{"compound": "FeScF6", "space_group": "R-3", "system": "element: Fe", "method": "PBEsol+U+V (U and V by linear response)", "largest moment of an atom by PBEsol+U+V [μB]": 4.02}
{"compound": "CsFe2F7", "space_group": "P4/mmm", "method": "DFT-PBE", "volume [Å³/atom]": 16.5}